First-principles data

We ran r2SCAN on intermetallic Mo8Ru (I4/mmm, No. 139) and found that its energy of formation is 0.07 eV/atom.
When intermetallic Pd4Ag3Bi2 (P-3m1, No. 164) is calculated with r2SCAN, the energy of formation is -0.14 eV/atom.
We ran r²SCAN+rVV10 on Ca3PSb (Pnma, No. 62) and found that its energy of formation is -1.29 eV/atom.
We ran r2SCAN on intermetallic CoRhSn4 (I4/mcm, No. 140) and found that its energy of formation is -0.09 eV/atom.